Calculated properties

crystal  system  method  remark  ε(+1/-1) − E_VBM, a-HfO2 [eV]
an O vacancy with added F near the interface of amorphous HfO2 on amorphous SiO2  0.3 Å into the amorphous HfO2 from interface 1  TASK  one site in one model; its depth differs with its charge; the same calculation in HSE06 missed its lab check  3.29